{"formula": "In₂Se₃", "sg": "Cmc2₁, orthorhombic", "xc": "r2SCAN+rVV10", "ρ_calc [g/cm3]": 5.69, "decomposition energy (negative if stable) [meV per atom]": -27, "cohesive energy per atom [eV per atom]": 3.36, "experiment": "In2Se3 (phase not stated): density 5.7 g/cm³, cohesive energy 3.05 eV per atom (heats of formation)"}
{"formula": "Nb3S4", "sg": "Pnnm", "case": "(100) surface", "xc": "r2SCAN+rVV10", "E_vac − E_F [eV]": 3.6}